Simulation summary

When C in an interstitial position (C<sub>i</sub>) in tungstenite (WS<sub>2</sub>) [No. 194] is calculated with DD-RSH-CAM (remark: a lower state may be missing; this method missed its lab check on levels), the PL band width W(300 K) for electron capture by the 0 state is 0.39 eV. When S on O's site in alpha-quartz SiO2 [P3221] is calculated with DD-RSH-CAM, the PL band width W(300 K) for electron capture by the +1 state is 0.79 eV. We ran HSE06 on Cu in an interstitial position (Cu<sub>i</sub>) in orthorhombic Ta<sub>3</sub>N<sub>5</sub> [No. 63] (remark: a lower state may be missing; this method missed its lab check on levels) and found that its PL band width W(300 K) for electron capture by the +2 state is 0.49 eV. When Sn-site Cd (CdSn) in cassiterite (SnO<sub>2</sub>) is calculated with DD-RSH-CAM (remark: a charge may not be stable), the PL band width W(300 K) for electron capture by the -1 state is 0.55 eV. We ran HSE06 on Ta on Y's site in YAG (Y3Al5O12) [Ia-3d] and found that its luminescence band width at 300 K for capture of a hole by the defect with charge +1 is 0.69 eV. We ran HSE06 on Ge on Se's site in gamma-InSe [R3m] (on the 3a site with 3 In neighbours at a mean 2.65 Å) and found that its luminescence band width at 300 K for capture of a hole by the defect with charge -1 is 0.26 eV. We ran DD-RSH-CAM on N in an interstitial position (N<sub>i</sub>) in monoclinic B<sub>4</sub>C [No. 8] (remark: a lower state may be missing; this method missed its lab check on levels) and found that its PL band width W(300 K) for electron capture by the 0 state is 0.38 eV. When Ga-site Sr (SrGa) in GaAs is calculated with HSE06 (remark: not checked against measurements), the PL band width W(300 K) for electron capture by the 0 state is 0.36 eV. We ran HSE06 on Fe in an interstitial position (Fe<sub>i</sub>) in MgO (remark: a lower state may be missing; this method missed its lab check on levels) and found that its luminescence band width at 300 K for capture of a hole by the defect with charge +1 is 0.79 eV. When Ta in an interstitial position (Ta<sub>i</sub>) in orthorhombic Si<sub>2</sub>ON<sub>2</sub> [No. 36] is calculated with HSE06 (remark: a lower state may be missing; a charge may not be stable; this method missed its lab check on levels), the luminescence band width at 300 K for capture of a hole by the defect with charge +1 is 0.65 eV. We ran DD-RSH-CAM on Zr-site Mg (MgZr) in orthorhombic ordered Hf<sub>0.5</sub>Zr<sub>0.5</sub>O<sub>2</sub> [No. 65] and found that its PL band width W(300 K) for electron capture by the -1 state is 0.81 eV. When Ta-site Y (YTa) in B-Ta<sub>2</sub>O<sub>5</sub> [No. 15] is calculated with DD-RSH-CAM, the PL band width W(300 K) for electron capture by the -1 state is 0.83 eV. We ran HSE06 on Sc-site Mo (MoSc) in monoclinic ordered Sc<sub>0.125</sub>Al<sub>0.875</sub>N [No. 8] (an ordered alloy) and found that its PL band width W(300 K) for electron capture by the +2 state is 0.65 eV. We ran DD-RSH-CAM on interstitial Cu in β-Ga2O3 [C2/m] (remark: a lower state may be missing; this method missed its lab check on levels) and found that its luminescence band width at 300 K for capture of a hole by the defect with charge +1 is 0.73 eV. We ran DD-RSH-CAM on Ru in an interstitial position (Ru<sub>i</sub>) in orthorhombic ZrO<sub>2</sub> [No. 29] (remark: a lower state may be missing; this method missed its lab check on levels) and found that its PL band width W(300 K) for electron capture by the +3 state is 0.65 eV. When Ti-site Mo (MoTi) in tausonite (SrTiO<sub>3</sub>) is calculated with DD-RSH-CAM, the luminescence band width at 300 K for capture of a hole by the defect with charge +1 is 0.76 eV.